{"compound": "trigonal MgSe6Zn5", "space_group": "P3m1", "method": "DFT (PBEsol)", "Debye temperature (elastic) [K]": 260.0}
{"compound": "NbGe2", "space_group": "I4/mmm", "method": "r2SCAN meta-GGA", "Debye temperature (elastic) [K]": 509.3}
{"compound": "orthorhombic As2MnRuSr", "space_group": "F222", "method": "SevenNet-0 (machine-learned potential)", "remark": "not the ground state", "Debye temperature (elastic) [K]": 221.4}
{"compound": "Mg2TiGeO6", "space_group": "R3", "method": "rigid-ion Morse (force field)", "Debye temperature (elastic) [K]": 678.8}
{"compound": "orthorhombic Nb2Ta", "space_group": "Cmcm", "method": "DFT (PBEsol)", "Debye temperature (elastic) [K]": 260.4}
{"compound": "monoclinic Ag3O6ScY2", "space_group": "C2/m", "method": "DFT (PBEsol)", "Debye temperature (elastic) [K]": 326.1}
{"compound": "orthorhombic Si6V2W", "space_group": "C222", "method": "DFT (PBEsol)", "Debye temperature (elastic) [K]": 697.9}
{"compound": "BaSrCu2", "space_group": "P4/mmm", "method": "DFT (PBEsol)", "Debye temperature (elastic) [K]": 192.2}